Sc2InN3 in P-3m1, trigonal, +3% biaxial strain in the (0001) plane / GGA-PBE / energy relative to the unstrained cell: 26.63 meV/atom / mean in-plane stress, positive in tension: 11.70 GPa